First-principles data

PZT 50/50 (#99) was studied in r²SCAN, where its average linear thermal expansion coefficient at 100 K equals 1.4 ppm/K, its average linear thermal expansion coefficient at 200 K equals 2.5 ppm/K, its average linear thermal expansion coefficient at 300 K equals 3.2 ppm/K, its average linear thermal expansion coefficient at 400 K equals 3.6 ppm/K, its average linear thermal expansion coefficient at 500 K equals 3.8 ppm/K and its average linear thermal expansion coefficient at 700 K equals 4.0 ppm/K.
In3Ru (#136) was studied in r²SCAN, where its average linear thermal expansion coefficient at 100 K equals 5.7 ppm/K, its average linear thermal expansion coefficient at 200 K equals 7.6 ppm/K, its average linear thermal expansion coefficient at 300 K equals 8.1 ppm/K, its average linear thermal expansion coefficient at 400 K equals 8.3 ppm/K, its average linear thermal expansion coefficient at 500 K equals 8.4 ppm/K and its average linear thermal expansion coefficient at 700 K equals 8.5 ppm/K.
Within r²SCAN, MgZn3Se4 (I-42m) is found to have an average linear thermal expansion coefficient at 1000 K of 8.1 ppm/K and an average linear thermal expansion coefficient at 1300 K of 8.2 ppm/K.
Within r²SCAN, BaZn (Pm-3m) is found to have an average linear thermal expansion coefficient at 100 K of 19.5 ppm/K, an average linear thermal expansion coefficient at 200 K of 21.0 ppm/K, an average linear thermal expansion coefficient at 300 K of 22.0 ppm/K, an average linear thermal expansion coefficient at 400 K of 22.0 ppm/K, an average linear thermal expansion coefficient at 500 K of 22.0 ppm/K and an average linear thermal expansion coefficient at 700 K of 22.0 ppm/K.
rutile GeO2 (P42/mnm) was studied in r²SCAN, where its average linear thermal expansion coefficient at 100 K equals 1.5 ppm/K, its average linear thermal expansion coefficient at 200 K equals 3.9 ppm/K, its average linear thermal expansion coefficient at 300 K equals 5.4 ppm/K, its average linear thermal expansion coefficient at 400 K equals 6.3 ppm/K, its average linear thermal expansion coefficient at 500 K equals 6.9 ppm/K and its average linear thermal expansion coefficient at 700 K equals 7.4 ppm/K. Experiment gives it a linear thermal expansion coefficient of 4.51 10⁻⁶/K (tetragonal, 300 K, directional average).
trimanganese carbide (#62) was studied in r²SCAN, where its average linear thermal expansion coefficient at 100 K equals 5.6 ppm/K, its average linear thermal expansion coefficient at 200 K equals 10.1 ppm/K, its average linear thermal expansion coefficient at 300 K equals 11.8 ppm/K, its average linear thermal expansion coefficient at 400 K equals 12.4 ppm/K, its average linear thermal expansion coefficient at 500 K equals 12.7 ppm/K and its average linear thermal expansion coefficient at 700 K equals 12.9 ppm/K. Experimentally, it has a linear thermal expansion coefficient of 7 10⁻⁶/K.
Within r²SCAN, Ag2ZnSiS4 (Pc) is found to have an average linear thermal expansion coefficient at 100 K of 4.8 ppm/K, an average linear thermal expansion coefficient at 200 K of 8.1 ppm/K, an average linear thermal expansion coefficient at 300 K of 9.3 ppm/K, an average linear thermal expansion coefficient at 400 K of 9.8 ppm/K, an average linear thermal expansion coefficient at 500 K of 10.0 ppm/K and an average linear thermal expansion coefficient at 700 K of 10.3 ppm/K.
Mg3V2O8 (R-3m) was studied in r²SCAN, where its average linear thermal expansion coefficient at 1000 K equals 11.2 ppm/K and its average linear thermal expansion coefficient at 1300 K equals 11.4 ppm/K.
AlTi2N (#194) was studied in r²SCAN, where its average linear thermal expansion coefficient at 1000 K equals 9.2 ppm/K and its average linear thermal expansion coefficient at 1300 K equals 9.3 ppm/K.
AlB2-type yttrium diboride was studied in r²SCAN, where its average linear thermal expansion coefficient at 100 K equals 2.0 ppm/K, its average linear thermal expansion coefficient at 200 K equals 4.9 ppm/K, its average linear thermal expansion coefficient at 300 K equals 6.7 ppm/K, its average linear thermal expansion coefficient at 400 K equals 7.7 ppm/K, its average linear thermal expansion coefficient at 500 K equals 8.2 ppm/K and its average linear thermal expansion coefficient at 700 K equals 8.8 ppm/K. Measurements on YB2 (P6/mmm) find a linear thermal expansion coefficient of 8.5 10⁻⁶/K (along c, 300 to 900 K).
gallium antimonide was studied in r2SCAN+rVV10, where its average linear thermal expansion coefficient at 100 K equals 3.4 ppm/K, its average linear thermal expansion coefficient at 200 K equals 5.7 ppm/K, its average linear thermal expansion coefficient at 300 K equals 6.4 ppm/K, its average linear thermal expansion coefficient at 400 K equals 6.6 ppm/K, its average linear thermal expansion coefficient at 500 K equals 6.7 ppm/K and its average linear thermal expansion coefficient at 700 K equals 6.8 ppm/K. In the lab, it shows a linear thermal expansion coefficient of 6.9 10⁻⁶/K (zincblende, 300 K).
sulvanite-type copper tantalum sulfide (#215) was studied in r²SCAN, where its average linear thermal expansion coefficient at 1000 K equals 15.3 ppm/K.